First-principles data

Si₄GeSn₃ [#160] by PET-MAD-S 1.6 (machine-learned potential) (remark: without LO-TO splitting) => highest Γ-point phonon frequency 457 cm^-1
BiAgNi₃ [#187] by DFT-LDA (remark: without LO-TO splitting) => highest Γ-point phonon frequency 286 cm^-1
Sc5AlN6 [C2/m] by PET-MAD-S 1.6+D3(BJ) (machine-learned potential) (remark: without LO-TO splitting) => highest Γ-point phonon frequency 717 cm^-1
ZnMg₂O₃ [#164], uniaxial strain ∥ [0001]: -1.2% by RPBE+D4 (remark: without LO-TO splitting) => highest Γ-point phonon frequency 615 cm^-1